1. MnPd9Au2 in #123, Cu incorporated on the Au sublattice (Cu_Au), 1-in-4 replacement: HSE06 (remark: doubtful) spin polarisation near the Fermi level -31.91 %, net spin moment of the cell 13.83 μB
2. Zn3Sn2O7 in Cmc21, Mg substituting for Zn (site 2 of 2), 1 in 12: HSE06 substitution energy -2.60 eV
3. NiGeP3 in #9: PBEsol lowest optical phonon at the zone centre (negative if imaginary) 101.8 cm⁻¹
4. Cu2PtC6N8H6 in P-3m1: LDA+U computed widest gap near the Fermi level 3.162 eV, computed gap between filled and empty levels 3.162 eV
5. HfNi2B2 in #139, neutral B-on-Ni antisite defect (B_Ni), 25-atom supercell: v2-sregTM density of states within about 0.4 eV of the Fermi level 0.514 states/eV per atom
6. Ni5Ge(100) in #65, 7.1 Å thick: v2-sregTM work function 4.96 eV
7. NiWP2 in P63/mmc: BEEF-vdW computed band gap 0.00 eV
8. TiAu2 in #139, Pt incorporated on the Ti sublattice (Pt_Ti), 1-in-9 replacement: r2SCAN lattice constant a 3.436 Å, lattice constant c 8.576 Å, mean distance from the doped site to its 10 nearest neighbours 2.859 Å, change in volume per atom 0.037 %
9. PtAg3(11-20) in #166, 8.4 Å thick: HISS computed band gap 0.00 eV
10. InCrGaF6 in #5: DD-r2SCANH computed widest gap near the Fermi level 5.843 eV, computed gap between filled and empty levels 5.843 eV, largest spin moment on one atom 3.401 μB
11. Mg3Zn4S2Se5 in #160, neutral missing Mg atom (v_Mg) (next to 1 S and 3 Se), 42-atom supercell: PBEsol (remark: doubtful: the moment doesn't fit the electron count, so bands are partly filled on this k-mesh) computed widest gap near the Fermi level 1.341 eV, computed gap between filled and empty levels 0.000 eV
12. CuInS2(010) in #62, 9.5 Å thick: PBEsol surface energy 0.49 J/m2
13. AgAlSiSe4 in #82: r2SCAN hole mass (harmonic mean over directions) 0.921 m_e, shear modulus (Hill average) 20.04 GPa, Young's modulus (Hill average) 51.20 GPa, elastic constant C11 56.93 GPa, elastic constant C12 22.06 GPa, elastic constant C13 33.47 GPa
14. SrCaMgP2, (110) surface slab, approximately 8 Å thick, indexed in the ordered unit cell, with Cd on the outermost Ca sites: HISS computed band gap 1.81 eV
15. RuPtNi2Al4 in P4mm: HSE06 density of states within about 0.4 eV of the Fermi level 0.268 states/eV per atom
16. BeZnTe2 in #33: HSE12 computed smallest direct gap 2.993 eV, hole mass (harmonic mean over directions) 0.332 m_e